Hf2NOZr6 in I4/mmm; GGA-PBEsol; mean atomic volume 18.1 Å³ per atom
Hf3Ni2P4Pd2 in Pm; MACE-MPA-0 (machine-learned potential); formation enthalpy -0.96 eV atom⁻¹
Cr2V2W in R-3m; LAK; N(E) within ~0.2 eV of E_F 0.565 states/eV per atom
ordered Ta0.75Nb0.25Al3 in Im-3m; LAK (remark: doubtful: it includes the strain energy of another functional's geometry); formation enthalpy -0.23 eV atom⁻¹